First-principles data

crystal  case  method  frozen-ion piezoelectric constant e33 [C/m2]  e33 − e33^(0), with e33^(0) the clamped-ion term [C/m2]  C33 (clamped-ion) [GPa]
ZnO (wurtzite), Mg content 50% of cation sites  (0001) film, +1% biaxial strain, one Zn24Mg24O48 SQS, single-domain  r2SCAN+rVV10  -0.35  2.12  268
AlN (wurtzite), Y content 16.7% of cation sites  (0001) film, -3% biaxial strain, one Al40Y8N48 SQS, single-domain  r2SCAN+rVV10  -0.66  1.81  455